Simulation summary

TiV2O4 (Fd-3m), (311) surface by r2SCAN+U -> specific surface energy 1.6 J m⁻²